DFT results

r2SCAN predicts that H interstitial defect in a low-density amorphous InGaZnO4 network (5.24 g cm⁻³) (charge -1, as a hydroxyl whose O is bonded to Zn at 2.15 Å, In at 2.21 Å, In at 2.31 Å, with the next O 2.83 Å from H) (remark: a learned potential made the glass; this method's wavenumbers just missed their lab check) has a harmonic O-H stretch wavenumber of 3744 cm-1, a O-H bond length of 0.967 Å and a Bader charge of H of 0.58 e. r2SCAN+rVV10 gives the reaction N-H* + HfCp(NMe2)3 → N-Hf(C5H5)(NMe2)2* + HNMe2 (first ligand exchange) on β-Si3N4(0001) with mixed NH2 (6.0 per nm²) and NH (6.0 per nm²) termination (1.50 nm² cell) a H-N distance at the transition state (a bond that the reaction forms) of 1.26 Å, a Hf-N distance at the transition state (a bond that the reaction forms) of 2.52 Å, a N-H distance at the transition state (a bond that the reaction breaks) of 1.34 Å, a Hf-N distance at the transition state (a bond that the reaction breaks) of 2.26 Å and a lower bound on the transition state's imaginary frequency of 1145 cm-1. PBEsol ΔSCF on HSE06 geometries predicts that an O atom (bonded to 2 Si at 1.61 to 1.64 Å with an angle of 166°; 1.6 Å from the defect's centre; 0.3 Å into the amorphous SiO2 from the interface) at a Si dangling bond (backed by two Si and one O) (charge 0; spin moment 1 μB; 0.8 Å into the Si from the interface) in a stack of SiO2 on (001) silicon (model 3) (remark: atoms' shifts narrowly missed their lab check; one small model of the interface) has an initial-state part of the O 1s shift (relative to the same atom without the defect) of 0.20 eV and a final-state (screening) part of the O 1s shift (relative to the same atom without the defect) of -0.23 eV. optB88-vdW//rev-vdW-DF2 gives the surface reaction Hf(HN(CH3)2)(NH2)(ads) → Hf(NH2)(ads) + HN(CH3)2(ads) on HfN(100), Hf/N-terminated (remark: the same calculation in rev-vdW-DF2 missed its lab check; the program warned about an electronic state; no saddle, as the path falls straight to the products) an energy of the proposed path's top above the adsorbed reactant of 0.70 eV. LC-ωPBE-D3(BJ)/SMD//B3LYP-D4 gives the aqueous cleavage of the Al-O bond of Al(OH)2(H2O)-OAl(OH)2(H2O) (a cluster model of Al2O3) by oxalic acid (3 further explicit waters, etchant at 1 mol/L, a path on which the metal first binds the new group) (remark: this method missed its lab check; no saddle was found, so a constrained structure stands in for it; includes the metal's uptake of water; the metal may hold too few waters; forms with a further bridge, which can be much lower, were left out) a Gibbs energy of the second transition state relative to the separated reactants (Al-O forms, 25 °C) of -18.2 kJ/mol. r2SCAN+rVV10 + harmonic transition-state theory on rescaled r2SCAN geometries and vibrations predicts that P migration by the interstitial mechanism in CuAl2 (I4/mcm) (in the slowest direction, within the (001) plane) (remark: not checked against measurements; most of the impurity would be trapped at vacancies, so a measured diffusivity would be lower) has a log10 of the diffusivity in m²/s (100 °C) of -26.3, a log10 of the diffusivity in m²/s (400 °C) of -17.2, a log10 of the diffusivity in m²/s (800 °C) of -13.0, an activation energy of diffusion (Arrhenius slope at 400 °C) of 1.51 eV and a log10 of the diffusion prefactor D0 in m²/s (400 °C) of -5.9. HSE06 on r2SCAN+rVV10 geometries predicts that layered hexagonal (held flat) Ga0.75Sc0.25N with Gd on 12.5% of the cation sites (stress-free, one quasi-random Ga30Sc12Gd6N48 cell) (remark: not checked against measurements) has an energy relative to the wurtzite phase of 207.7 meV per formula unit. rev-vdW-DF2 gives subsurface interstitial N under the Pt(111) surface (2.1 N atoms/nm², most stable site 2.15 to 4.3 Å deep) a height of N above the clean surface's top atoms of -2.82 Å, a distance from N to the nearest Pt of 1.93 Å and a Bader charge of N of -0.62 e. RPBE//PBE0-D3(BJ) gives the gas-phase reaction AlH2(N(CH3)2) → AlH3 + CH3NCH2 (remark: the same calculation in ωB97M-V missed its lab check) a reaction enthalpy at 298 K of 158.1 kJ/mol. binary-encounter-Bethe (BEB) theory on Hartree-Fock orbitals with an ωB97M-V threshold gives gaseous Fe(O2CH)2 (name: bis(formato)iron) (remark: not checked against measurements; Hartree-Fock's electronic state may differ from DFT's) a peak total electron-impact ionization cross section of 11.2 Å² and an electron energy at the peak of the ionization cross section of 104 eV. CCSD(T)//ωB97X-D3(BJ) gives the formation of the CF3CHF⁺/F⁻ ion pair in electron collisions with free C2HF5 molecules (parent molecule: pentafluoroethane) (remark: not checked against measurements) a thermochemical threshold energy at 0 K of 11.32 eV. r2SCAN on HSE06 geometries predicts that Ge on Si's site next to a vacancy of C in 4H-SiC (P63mc) (4H polytype, charge +1, spin 1/2, on the hexagonal site of Si and the quasi-cubic site of C, about Cs symmetry, nucleus: Si with 3 C at 1.84 to 1.89 Å, 3.27 Å from the atom with the most spin) (remark: the isotropic part lacks core polarization) has an isotropic ²⁹Si hyperfine coupling a of -105 MHz and an axial ²⁹Si hyperfine coupling b (A∥ = a + 2b) of -13.8 MHz. r2SCAN+rVV10 predicts that trimethylaluminum (TMA) adsorbed on clean NiO(100) (coverage 0.73 per nm², intact) (remark: no Hubbard U) has a net Bader charge on the adsorbate of 0.21 e, a vacuum level shift on adsorption of 0.06 eV and a magnitude of the adsorbate's Hirshfeld spin moment of 0.07 μB. optB88-vdW//r2SCAN+rVV10 predicts that the reaction C2H5S* → C2H5* + S* at a full inhibitor layer of ethanethiol (bound by EtSH → C2H5S* + ½ H2; 6.3 per nm²) on bare Ru(0001) (1.57 nm² cell) (remark: r2SCAN+rVV10 missed its lab check on layers' densities and losses; its electronic state is in doubt) has an activation barrier of 0.84 eV. r2SCAN+rVV10 predicts that the etch step *CuCl + *Cl → CuCl2(g) (the Cu is an adatom, and takes Cl from the terrace) on Cu(100) + 3.9 Cl nm⁻² (terrace) (1.01 nm² cell) (remark: not checked against measurements; the open-shell product is less sure) has a reaction energy (to the separated products) of 3.72 eV and a desorption energy of the gaseous product of 3.80 eV. transition-state theory on optB88-vdW//r2SCAN+rVV10 predicts that the reaction Mo(NMe2)4 → C8H23MoN4* + H* (by C-H scission; Mo(NMe2)4 = tetrakis(dimethylamido)molybdenum) at a full inhibitor layer of acetic acid (bound by AcOH → C2H3O2* + ½ H2; 7.4 per nm²), less one molecule per cell, on W (110), bare (1.48 nm² cell, gas at 10 Pa) (remark: not checked against measurements; an unconfirmed saddle; the inhibitors move aside, over an unknown barrier; with estimated vibrations) has a Arrhenius activation energy of the reaction from the adsorbed state (250 °C) of 2.13 eV, a log10 of the rate constant of the reaction from the adsorbed state in s⁻¹ (250 °C) of -11.9 and a log10 of the reaction probability per collision (250 °C) of -25.8. r2SCAN+rVV10 gives one O atom on free-standing monolayer h-BN with a single B vacancy (at the transition state for passing through) (remark: a lower path may be missing) a harmonic wavenumber of the guest with the sheet held still (highest mode) of 770 cm-1, a harmonic wavenumber of the guest with the sheet held still (2nd highest mode) of 765 cm-1 and a harmonic wavenumber of the guest with the sheet held still (3rd highest mode, negative if imaginary) of -229 cm-1. r2SCAN+rVV10 on r2SCAN geometries gives interstitial Al in amorphous Sc2O3 (mean over cells' lowest sites) (remark: not checked against measurements; a learned potential made the glass; charge or spin leaves the guest in some cells; a charge between them is left out, as it didn't stay on the guest) a transition level above valence band (+3/+1) of 3.67 eV. r2SCAN gives N on a lattice site next to interstitial C in diamond cubic Si (in its lowest form at each charge) a relaxation volume (charge +1, Fermi level at the valence band top) of -18.1 Å³, a relaxation volume (charge +1, Fermi level at the conduction band bottom) of -20.9 Å³, a slope of the formation energy with tensile biaxial strain in the (001) plane (charge +1, Fermi level at the valence band top, minimum over orientations) of 46 meV/%, a slope of the formation energy with tensile biaxial strain in the (001) plane (charge +1, Fermi level at the valence band top, maximum over orientations) of 323 meV/%, a slope of the formation energy with tensile strain under uniaxial stress along [110] (charge +1, Fermi level at the valence band top, minimum over orientations) of 9 meV/% and a slope of the formation energy with tensile strain under uniaxial stress along [110] (charge +1, Fermi level at the valence band top, maximum over orientations) of 219 meV/%. r2SCAN + Boltzmann transport with a constant relaxation time gives AlNiY (P-62m) (r2SCAN structure) (remark: this method missed its lab check on Hall coefficients for a constant mean free path; a component's sign depends on the scattering that is assumed; so anisotropic that a polycrystal's value can lie far from the mean) an ordinary weak-field Hall coefficient at 295 K (negative if electron-like) (field along a) of 2.15 ×10⁻¹⁰ m³/C, an ordinary weak-field Hall coefficient at 295 K (negative if electron-like) (field along c) of 0.479 ×10⁻¹⁰ m³/C and an ordinary weak-field Hall coefficient at 295 K (negative if electron-like) (averaged over directions) of 1.59 ×10⁻¹⁰ m³/C. PBEsol + Boltzmann transport with a constant mean free path gives Bi2Rb (Fd-3m) (r2SCAN structure) (remark: not checked against measurements; without dispersion, so weakly bound layers or chains may lie too far apart) a transverse orbital magnetoresistance Δρ/ρ (averaged over three axes, with field times mean free path at 100 T nm) of 3.4 %, a transverse orbital magnetoresistance Δρ/ρ (averaged over three axes, with field times mean free path at 1000 T nm) of 79 %, a longitudinal orbital magnetoresistance Δρ/ρ (averaged over three axes, with field times mean free path at 100 T nm) of 2.3 % and a longitudinal orbital magnetoresistance Δρ/ρ (averaged over three axes, with field times mean free path at 1000 T nm) of 45 %. scalar-relativistic PBE0 predicts that a free pair of neutral carbon and germanium atoms (lowest electronic state found, relative to the separate atoms) (remark: not checked against measurements) has an interaction energy (1.5 Å apart) of -2.024 eV. ωB97M-V//ωB97X-D3(BJ) gives the gas-phase oxidative addition Mo(CH2CHCH2)Cp(CO) + SiH2Cl2 → MoH(CH2CHCH2)(SiHCl2)Cp(CO) (remark: this method missed its lab check on activation energies) a transition-state enthalpy at 298 K (relative to the separated reactants, singlet path, step 2 of 2) of 9.1 kJ/mol. r2SCAN+rVV10 gives ZrF4 adsorbed on α-cristobalite SiO2(101) with 4.9 single silanols per nm² (coverage 0.61 per nm², intact) (remark: this method missed its lab check) an adsorption energy (negative if bound) of -1.61 eV.